First-principles data

compound & space group & case & experiment & method & remark & result \\
\hline
nickel silicide Ni3Si4 & #12 & (010) surface plane, film 7.2 angstroms in thickness & - & DFT (LDA) & - & workfunction 5.22 eV \\
InGa6PN3Sb3 & Cm & - & - & DFT (r2SCAN) & doubtful: the cell and its end members may not have kept one structure & E_mix (ref. InGa6P4Sb3 and InGa6N4Sb3, both Cm) 67.95 meV per atom \\
Ta3MnRu2 & P4/mmm & - & - & optB86b-vdW & - & near-Fermi-level density of states (DOS, window half-width ≈ 0.4 eV) 0.822 states/eV per atom \\
Nb8V2Mo intermetallic & - & (100) film, approximately 8 Å thick, indexed in the ordered unit cell, with W on the outermost V sites & - & DFT (PBEsol) & - & workfunction 4.23 eV \\
Zr2Ti2CuAg intermetallic & #99 & - & - & DFT (PBEsol) & - & near-Fermi-level density of states (DOS, window half-width ≈ 0.4 eV) 0.924 states/eV per atom; shear modulus (VRH average) 43.87 GPa; modulus of elasticity (Hill average) 117.3 GPa; E_mix (ref. ZrTiAg and ZrTiCu, both P4/nmm) 8.515 meV per atom; Poisson's ratio (Voigt–Reuss–Hill average) 0.337; speed of sound (longitudinal, polycrystalline) 5.027 km s⁻¹ \\
Sc2Pd3Al intermetallic & #164 & (10-10) surface plane, film 7.8 angstroms in thickness & - & DFT (r2SCAN) & - & surface energy 1.51 J m⁻² \\
TiIr3 intermetallic & #194 & (0001) surface plane, film 8.8 angstroms in thickness & - & hybrid DFT (HSE06) & - & theoretical band gap 0.00 eV \\
barium palladium telluride BaPdTe & #194 & neutral barium vacancy, 24 atoms per supercell & - & DFT (r2SCAN) & - & theoretical maximum gap around the Fermi energy 0.335 eV; theoretical energy gap between occupied and unoccupied states 0.000 eV \\
titanium nickel silicide TiNi3Si4 & #26 & - & - & DFT (r2SCAN) & - & lattice parameter along the a axis 2.921 angstrom; cell parameter along the b axis 12.37 angstrom; length of lattice vector c 5.609 angstrom \\
Mg3RhZn8 intermetallic & #160 & - & - & LAK & doubtful: it includes the strain energy of another functional's geometry & ΔEf -0.19 eV per atom \\
Ni3Fe2Cu3 intermetallic & #65 & - & - & EAM (force field) & - & Debye characteristic temperature from elastic data 384.4 K \\
AlB2-type scandium diboride & - & - & - & LAK & - & near-Fermi-level density of states (DOS, window half-width ≈ 0.4 eV) 0.254 states/eV per atom \\
francium gold selenide FrAuSe & #63 & (100) surface plane, film 14.6 angstroms in thickness & - & DFT (r2SCAN) & - & E_vac − E_CBM 2.22 eV \\
Mg5La2Y & C2/m & Hf substituting for Y, 1 in 4 & - & DFT (r2SCAN) & - & near-Fermi-level density of states (DOS, window half-width ≈ 0.4 eV) 0.751 states/eV per atom \\
Tl2HfSe3 & P21/m & (010) surface, 5.9 Å film & - & HISS & - & theoretical band gap 2.49 eV \\
MgLa3Al intermetallic & - & (001) film, ~11 Å thick ({110} of the parent tetragonal lattice), outermost La replaced by Lu & - & HSEsol & - & theoretical band gap 0.00 eV \\
EuCd2Sb2 & P-3m1 & neutral Cd interstitial, 30-atom cell & - & DFT (r2SCAN) & - & near-Fermi-level density of states (DOS, window half-width ≈ 0.4 eV) 0.535 states/eV per atom; spin polarization around the Fermi energy 78.92 %; net μ_spin per cell 42.26 μ_B; largest single-site spin moment (m_max) 6.569 μ_B \\
HgP2 & P43212 & (100) surface, 7.9 Å film & - & HSEsol & - & VBM depth below vacuum 4.85 eV \\
Zr3CAs & Cmcm & - & - & r2SCAN+SOC & - & near-Fermi-level density of states (DOS, window half-width ≈ 0.4 eV) 0.399 states/eV per atom \\
niobium nitride Nb4N5 & #87 & (100) surface plane, film 3.4 angstroms in thickness & - & DFT (PBEsol) & - & theoretical band gap 0.00 eV \\
gallium nitride & #136 & neutral gallium vacancy, 32 atoms per supercell & - & DD-RSH-CAM & - & theoretical energy gap between occupied and unoccupied states 1.305 eV; net μ_spin per cell 3 μ_B; largest single-site spin moment (m_max) 0.650 μ_B \\
iron(II) niobate(001) & #12 & film 6.0 angstroms in thickness & bulk FeNb2O6 (columbite, Pbcn): band gap 2.08 eV (Fe2+ to Nb5+ charge transfer) & HISS & - & theoretical band gap 4.11 eV \\
yttrium scandium germanide Y2ScGe2 & #127 & (100) surface plane, film 10.9 angstroms in thickness & - & DFT (PBEsol) & - & workfunction 3.11 eV \\
RuCo2Ni intermetallic & #160 & (11-20) surface plane, film 6.3 angstroms in thickness & - & DFT (r2SCAN) & doubtful & workfunction 4.45 eV \\